Calculated properties

Compound; Space group; Theory; Result; observed
(O2)Al2F8; P21; r2SCAN+rVV10; "density ρ 2.92 g/cc; energy relative to competing phases 23 meV atom⁻¹; cohesion energy 4.31 eV per atom"; -
Co5Ni6Al; Pmmm; r2SCAN; "density ρ 8.66 g/cc; energy relative to competing phases 23 meV atom⁻¹; cohesion energy 4.73 eV per atom; electronic density of states at the Fermi level N(E_F) 0.72 per eV per atom"; -
Na₁₅Zr₈O₂₄F; Cm; HSE06; density ρ 4.03 g/cc; -
K8Os3TaNb4O24; P4/mmm; r2SCAN; "density ρ 6.10 g/cc; energy relative to competing phases 6 meV atom⁻¹; cohesion energy 5.63 eV per atom"; -
Fe3B2; P4/mbm; r2SCAN; "density ρ 7.12 g/cc; energy relative to competing phases -4 meV atom⁻¹; cohesion energy 5.52 eV per atom; electronic density of states at the Fermi level N(E_F) 0.43 per eV per atom"; -
BiRhRuO6; Cc; r2SCAN; "density ρ 8.03 g/cc; energy relative to competing phases 31 meV atom⁻¹; cohesion energy 4.54 eV per atom; electronic density of states at the Fermi level N(E_F) 0.15 per eV per atom"; -
ScTaO₃S; P1̄; r2SCAN+rVV10; "density ρ 6.35 g/cc; energy relative to competing phases 62 meV atom⁻¹; cohesion energy 7.00 eV per atom"; -
Ga₂N; P2₁; r2SCAN; "density ρ 6.04 g/cc; energy relative to competing phases 39 meV atom⁻¹; cohesion energy 3.89 eV per atom; electronic density of states at the Fermi level N(E_F) 0.07 per eV per atom"; -
Cu3MoO3; Pmm2; r2SCAN; "density ρ 6.30 g/cc; energy relative to competing phases 53 meV atom⁻¹; cohesion energy 4.83 eV per atom; electronic density of states at the Fermi level N(E_F) 0.20 per eV per atom"; -
Ti₂Ni₄P₃; Amm2; r2SCAN+rVV10; "density ρ 6.63 g/cc; energy relative to competing phases 18 meV atom⁻¹; cohesion energy 5.39 eV per atom; electronic density of states at the Fermi level N(E_F) 0.47 per eV per atom"; -
LaLuMgIn; F4̄3m; r2SCAN; "density ρ 6.77 g/cc; energy relative to competing phases 49 meV atom⁻¹; cohesion energy 3.45 eV per atom; electronic density of states at the Fermi level N(E_F) 0.70 per eV per atom"; -
vanadium(V) oxide arsenate; P1; r2SCAN; "density ρ 3.24 g/cc; cohesion energy 4.78 eV per atom"; -
Ti₂Co₂NiCuIn₂; P4̄m2; r2SCAN; "density ρ 8.23 g/cc; energy relative to competing phases 12 meV atom⁻¹; cohesion energy 4.30 eV per atom; electronic density of states at the Fermi level N(E_F) 0.44 per eV per atom"; -
Mg₂Fe₂Se₅; Pmmn; r2SCAN+rVV10; "density ρ 4.57 g/cc; energy relative to competing phases 59 meV atom⁻¹; cohesion energy 3.80 eV per atom"; -
Ca₄GeSi₄O₁₄·5H₂O; P1; r2SCAN+rVV10; "density ρ 2.98 g/cc; energy relative to competing phases 50 meV atom⁻¹; cohesion energy 5.16 eV per atom"; -
NaSiON; Pna2₁; r2SCAN; "density ρ 2.89 g/cc; cohesion energy 5.18 eV per atom"; -
TiNb₂C₃; P3̄m1; r2SCAN; "density ρ 6.85 g/cc; energy relative to competing phases 10 meV atom⁻¹; cohesion energy 7.50 eV per atom; electronic density of states at the Fermi level N(E_F) 0.31 per eV per atom"; -
Mg₃O₂(TeO₃); P1̄; r2SCAN+rVV10; "density ρ 4.09 g/cc; energy relative to competing phases 149 meV atom⁻¹; cohesion energy 4.76 eV per atom"; -
CaBi₂ZrS₆; P2₁/c; r2SCAN; "density ρ 4.84 g/cc; cohesion energy 4.22 eV per atom"; -
MnRhO₂(SeO₃); P1̄; r2SCAN+U+rVV10; "density ρ 5.00 g/cc; energy relative to competing phases 134 meV atom⁻¹"; -
ScF3; R-3c; r2SCAN+U+rVV10; density ρ 2.99 g/cc; density = 2.62 g/cm³
CuAsSe₂; P3m1; r2SCAN+rVV10; "density ρ 5.92 g/cc; cohesion energy 3.24 eV per atom"; -
Mg3SbO; Pm-3m; r2SCAN+rVV10; "density ρ 4.16 g/cc; cohesion energy 3.38 eV per atom; electronic density of states at the Fermi level N(E_F) 0.216 per eV per atom"; -
VNi₈Si₂; Immm; r2SCAN; "density ρ 7.93 g/cc; energy relative to competing phases 27 meV atom⁻¹; cohesion energy 5.02 eV per atom; electronic density of states at the Fermi level N(E_F) 0.35 per eV per atom"; -
Cu2Zn3O4; P-3m1; r2SCAN; "density ρ 7.18 g/cc; energy relative to competing phases 164 meV atom⁻¹; cohesion energy 3.72 eV per atom; electronic density of states at the Fermi level N(E_F) 0.33 per eV per atom"; -
MoMnSb2; P3m1; r2SCAN+rVV10; "density ρ 7.29 g/cc; energy relative to competing phases 62 meV atom⁻¹; cohesion energy 3.83 eV per atom; electronic density of states at the Fermi level N(E_F) 0.42 per eV per atom"; -
SnMo2Se5; P312; r2SCAN+rVV10; "density ρ 6.35 g/cc; energy relative to competing phases 32 meV atom⁻¹; cohesion energy 4.28 eV per atom"; -
BiAl3Te3; Cmc21; r2SCAN+rVV10; "density ρ 4.99 g/cc; cohesion energy 3.40 eV per atom"; -
LaCr₃As₃; Pnma; r2SCAN+rVV10; "density ρ 6.29 g/cc; energy relative to competing phases 170 meV atom⁻¹; cohesion energy 4.11 eV per atom; electronic density of states at the Fermi level N(E_F) 0.32 per eV per atom"; -
La₃AgO₅; P2₁/m; r2SCAN; "density ρ 6.18 g/cc; energy relative to competing phases 30 meV atom⁻¹; cohesion energy 6.29 eV per atom"; -
NiSi₃; R3̄m; r2SCAN; "density ρ 4.17 g/cc; energy relative to competing phases 200 meV atom⁻¹; cohesion energy 4.73 eV per atom; electronic density of states at the Fermi level N(E_F) 0.36 per eV per atom"; -
TlNdTe₂; R3̄m; r2SCAN+rVV10; "density ρ 6.99 g/cc; energy relative to competing phases -29 meV atom⁻¹"; density = 6.9 g/cm³ (α-NaFeO2 type, X-ray density)